Calculated properties

Compound & Space group & System & Functional & Remark & Result \\
\hline
[Ce(HPO$_4$)(H$_2$O)$_8$]+ in water & - & tricapped trigonal prismatic, doublet, ligand bound by 1 phosphoryl O, protonated at phosphoryl O; ligand, in any protonation state: phosphate & B3LYP-D4/C-PCM with no outer waters & - & highest harmonic wavenumber 3839 cm-1 \\
hydroxylated α-Al$_2$O$_3$(0001) with 15.3 bridging OH/nm² & - & reaction O-H* + O-ZrCl3* → (O)2ZrCl2* + HCl (later ligand exchange; following O-H* + ZrCl4 → O-ZrCl3* + HCl; the grafted Zr is bonded to one O and two OH of the surface), A = 1.37 nm² per surface cell & rev-vdW-DF2//r²SCAN+rVV10 & not checked against measurements; other bonds change too & reaction energy (to the separated products) 1.87 eV; reaction energy (to the adsorbed products, before desorption) 1.13 eV; desorption energy of the gaseous product 0.73 eV \\
the reaction AlH3(N(CH3)3)* → AlH2(N(CH3)3)* + H* on Al-terminated Al3Ti(110) & - & - & rev-vdW-DF2 & - & Al-H distance in the transition state (breaking bond) 2.17 Å; magnitude of the transition state's imaginary frequency (rigid slab) 317 cm-1; net Bader charge on the adsorbate in the transition state -1.22 e; zero-point correction to the forward barrier -0.06 eV \\
IrHF$_5$/IrAl(110) with mixed Al/Ir termination & - & - & rev-vdW-DF2 & some starts fell apart, so it may be short-lived & shortest bond from adsorbate Ir to surface Ir 2.66 Å; shortest bond from adsorbate F to surface Al 1.85 Å; shortest bond from adsorbate H to surface Ir 1.64 Å; shortest bond from adsorbate H to surface Al 2.03 Å; longest Ir-F bond length within the adsorbate 2.09 Å; Ir-H bond length within the adsorbate 1.76 Å \\
the reaction Al(N(CH3)2)(CH3)* → Al(CH3)* + N(CH3)2* on Mo(111) & - & - & r²SCAN+rVV10//rev-vdW-DF2 & this method puts whole depositions too far uphill & reaction energy (each species adsorbed separately) 0.02 eV \\
the product complex of the gas-phase silylation Nb(N(CH3)2)5 + SiH4 → Nb(N(CH3)2)4(SiH3) + HN(CH3)2 & - & singlet & PW6B95-D3(BJ)//ωB97X-D3(BJ) & not checked against measurements & enthalpy at 298 K relative to the separated reactants 11.1 kJ/mol \\
amorphous Ga-Zn oxide (Ga:Zn = 1:1) & - & Zn atom (bonded to 4 O at 1.93 to 2.04 Å), defect-free, quenched sample 1 & r²SCAN with semicore states & such values missed their lab check; a learned potential made the glass & quadrupole coupling C_Q of ⁶⁷Zn 16.7 MHz \\
bare (110)-oriented tantalum surface & - & ordered monolayer of the phosphonic acid C12H27O3P (R-PO(OH)2 → RPO3* + H2, R = dodecyl), 3.72 molecules/nm², 2 per cell & BEEF-vdW on rev-vdW-DF2 geometries & not checked against measurements & reaction energy per molecule (from the uncoated surface and the gas, negative if favourable) -4.45 eV; work function of the uncoated surface 5.01 eV \\
m-hafnium dioxide & - & aluminum dopant on a hafnium site paired with fluorine at an interstitial site, charge -2, on the O site with 3 Hf at 2.04 to 2.14 Å, atom: F with 3 Hf at 2.14 to 2.49 Å, 7 O at 2.37 to 2.75 Å and 1 Al at 2.68 Å, part of the defect & PBEsol ΔSCF on r²SCAN geometries & such values missed their lab check, which had only other elements & core-level F 1s binding-energy shift (relative to F on O's site at charge +1) -1.92 eV \\
H loss from CH$_3$CH$_2$CH$_2$* to give CH$_3$CH$_2$CH* and H* on the Si-terminated (210) facet of HfSi (axis convention b < c < a) & - & - & optB88-vdW//rev-vdW-DF2 & the same calculation in rev-vdW-DF2 missed its lab check & activation barrier from the adsorbed reactant 0.78 eV \\
an adlayer of atomic Al on Al-terminated θ-CuAl2(001) & - & 1.46 nm² cell & optB88-vdW//rev-vdW-DF2 & not checked against measurements; lies above a mixture of thinner and denser layers in rev-vdW-DF2 & mean formation energy per adsorbate (2.7 per nm², against Al(s)) 0.06 eV; mean formation energy per adsorbate (5.5 per nm², against Al(s)) 0.02 eV; mean formation energy per adsorbate (8.2 per nm², against Al(s)) -0.02 eV \\
CCCCC/C54-TiSi$_2$(111) (Si-terminated) & - & - & r²SCAN+rVV10//rev-vdW-DF2 & the same calculation in rev-vdW-DF2 missed its lab check & formation energy (against CH4(g) and H2(g)) 9.18 eV \\
clean GaAs(001) with the β2(2×4) reconstruction & - & reaction PH3(g) → PH2* + H* (dissociative adsorption; PH2 goes to the Ga atom and H to the As atom) at a threefold atom at the trench's edge and the dimer atom that it bears (bare Ga and bare As), A = 2.55 nm² per surface cell & transition-state theory on r²SCAN+rVV10 & this method missed its lab check on barriers & log10 of the rate of crossing the barrier in s⁻¹ (from the gas at 1 Torr, per free site, 400 °C) -0.5; log10 of the rate of crossing the barrier in s⁻¹ (from the gas at 1 Torr, per free site, 550 °C) 0.1; log10 of the rate of crossing the barrier in s⁻¹ (from the gas at 1 Torr, per free site, 700 °C) 0.5; log10 of the rate constant of crossing the barrier in s⁻¹ (from the adsorbed state, 400 °C) 4.0; log10 of the rate constant of crossing the barrier in s⁻¹ (from the adsorbed state, 550 °C) 5.5; log10 of the rate constant of crossing the barrier in s⁻¹ (from the adsorbed state, 700 °C) 6.6 \\
iridium & Fm$\bar{3}$m & free-standing 1.11 nm thick (111) film, 5 atomic layers thick, top surface covered by an ordered chlorine overlayer at 7.8 atoms nm⁻², T = 300 K, current ∥ [1$\bar{2}$1] & r2SCAN & not checked against measurements; the adsorbed atoms are so close that they probably repel and overlap; for the clean film: its moments are unsure & ratio to the clean film's ballistic conductance (along the same crystal direction) 0.868 \\
amorphous In-Ga-Zn oxide (In:Ga:Zn = 1:3:6) & - & Zn atom (bonded to 4 O at 1.86 to 2.46 Å), defect-free, quenched sample 4 & r²SCAN with semicore states & such values missed their lab check; a learned potential made the glass & quadrupole coupling C_Q of ⁶⁷Zn -41.2 MHz \\
NiCl2(10-14) & - & reaction Ni* + 2 Cl* + 2 HNMe2(g) → Ni vacancy + Ni(NMe2)2(g) + 2 HCl(g) at a top Ni atom (originally bonded to 5 Cl), 1.44 nm² cell & rev-vdW-DF2//r²SCAN+rVV10 & r2SCAN+rVV10 missed its lab check on which materials etch; its electronic state is in doubt & overall reaction energy per atom removed 3.77 eV \\